Q: What does r²SCAN+D3(BJ) give for an ordered InP0.2As0.8(100) slab (space group Imm2, orthorhombic) (8.5 Å slab)?
A: The ionization potential (IP) is 5.20 eV.

Q: What does DFT-HSE06 give for a (11-20) slab of yttrium indium tin bromide (YInSnBr6) (space group P312, trigonal) (7.4 Å slab)?
A: The ionization potential (IP) is 6.54 eV.

Task: estimate the DFT-PBEsol result for the (100) surface of Cu2GeSeTe2 (space group Imm2) (4.2 Å film).
Answer: ionization potential (IP) 4.65 eV

Q: What does DFT-r2SCAN give for an ordered Cd0.75Zn0.25S0.5Se0.5(010) slab (space group Amm2, orthorhombic) (10.5 Å slab)?
A: The ionization potential (IP) is 5.29 eV.

Task: estimate the DFT-PBEsol result for a (010) slab of brannerite (UTi2O6) (5.6 Å slab).
Answer: ionization potential (IP) 3.65 eV

Task: estimate the DFT (LDA) result for a 2D sheet of In2Te3 (indium(III) telluride) (space group C2/m, monoclinic) (thickness of 2 layers).
Answer: ionization potential (IP) 5.04 eV

Q: What does DFT-HSE06 give for a (110) slab of lutetium zirconium oxide (Lu2Zr2O7) (space group C2/m, monoclinic) (16.3 Å slab)?
A: The ionization potential (IP) is 7.53 eV.

Task: estimate the r²SCAN+rVV10 result for Hf at the Bi position (Hf_Bi) in a sheet of nickel bismuth fluoride (NiBi2F8) (1 of 6 replaced) (remark: not the ground state).
Answer: ionization potential (IP) 4.23 eV

Task: estimate the mBEEF result for an AgGaSTe(010) slab (space group Cc, monoclinic) (8.4 Å slab).
Answer: ionization potential (IP) 5.73 eV

Q: What does DFT-HSE06 give for a (110) surface slab of Bi3SbS6 (thickness: approx. 8 Å, indexing: ordered cell)?
A: The ionization potential (IP) is 5.50 eV.

Task: estimate the DFT-r2SCAN result for the (11-20) surface of BeZnS2 (space group Cm) (3.6 Å film).
Answer: ionization potential (IP) 6.81 eV

Q: What does MS-B86bl give for a (001) slab of calcium magnesium germanide (CaMgGe) (space group Pnma, orthorhombic) (16.6 Å slab)?
A: The ionization potential (IP) is 2.41 eV.

Task: estimate the HISS result for the (110) surface of CsClF (space group I4/mmm) (6.0 Å film).
Answer: ionization potential (IP) 7.71 eV

Task: estimate the HSE03 result for a (010) slab of strontium gold tin sulfide (SrAu2SnS4) (space group I222, orthorhombic) (19.0 Å slab).
Answer: ionization potential (IP) 5.85 eV

Q: What does DFT-r2SCAN give for a neutral Pt-on-Se antisite defect (Pt_Se) (site 1 of 2) in a sheet of ordered PtS0.5Se1.5 (periodic cell with 24 atoms) (remark: doubtful)?
A: The ionization potential (IP) is 6.05 eV.

Q: What does DFT-PBEsol give for a KHSe3(001) slab (space group P-1, triclinic) (18.9 Å slab)?
A: The ionization potential (IP) is 4.84 eV.

Q: What does DFT-HSE06 give for the (010) surface of Na3Sr2CaSb2Bi (space group Amm2) (20.9 Å film)?
A: The ionization potential (IP) is 2.89 eV.

Q: What does SCAN+rVV10 give for an ordered In0.6Al0.4As0.2Sb0.8(100) slab (space group I-4m2, tetragonal) (8.9 Å slab)?
A: The ionization potential (IP) is 4.71 eV.

Q: What does HSE03 give for the (001) surface of CaBi2O4 (space group C2/m) (6.1 Å film)?
A: The ionization potential (IP) is 6.13 eV.

Task: estimate the GAM result for a Cs2PoI6(111) slab (space group Fm-3m, cubic) (6.8 Å slab).
Answer: ionization potential (IP) 5.78 eV

Q: What does HISS+SOC give for a 2D sheet of TiGeTe4 (space group Cmc21, orthorhombic) (thickness of 2 layers)?
A: The ionization potential (IP) is 4.91 eV.

Task: estimate the DFT-HSE06 result for a Cs2TiBr5I(100) slab (space group I4mm, tetragonal) (7.7 Å slab).
Answer: ionization potential (IP) 6.80 eV

Q: What does DFT-PBEsol give for an ordered Mg0.25Cd0.75Se0.75Te0.25(11-20) slab (space group P3m1, trigonal) (6.5 Å slab)?
A: The ionization potential (IP) is 5.70 eV.

Task: estimate the DFT-HSE06 result for the (11-20) surface of CsCaInBr6 (space group P312) (14.4 Å film).
Answer: ionization potential (IP) 7.44 eV

Task: estimate the vdW-DF2 result for an AgBi3O4Br2(110) slab (space group Amm2, orthorhombic) (3.9 Å slab).
Answer: ionization potential (IP) 6.28 eV

Task: estimate the GAM result for the (001) surface of perovskite YGaO3 (space group Pnma) (10.5 Å film).
Answer: ionization potential (IP) 5.99 eV

Q: What does HISS give for the (100) surface of Cd3Zn2S2Te3 (space group Imm2) (4.3 Å film)?
A: The ionization potential (IP) is 5.80 eV.

Q: What does DFT-PBEsol give for an ordered Sc2CS0.5Se0.5(11-20) slab (space group P-6m2, hexagonal) (8.6 Å slab)?
A: The ionization potential (IP) is 4.14 eV.

Task: estimate the r²SCAN+D3(BJ) result for a sheet of HRhS2 (space group Pmn21) (3 layers).
Answer: ionization potential (IP) 5.56 eV

Q: What does DFT-HSE06 give for an ordered CsYS1.5Te0.5(11-20) slab (space group P3m1, trigonal) (10.3 Å slab)?
A: The ionization potential (IP) is 3.99 eV.

Q: What does HISS give for the (100) surface of Fr5AuBr4 (space group I4/mmm) (5.2 Å film)?
A: The ionization potential (IP) is 4.79 eV.

Q: What does DFT-r2SCAN give for a (110) slab of vanadium niobium oxide (VNbO4) (space group C2/c, monoclinic) (8.8 Å slab)?
A: The ionization potential (IP) is 4.73 eV.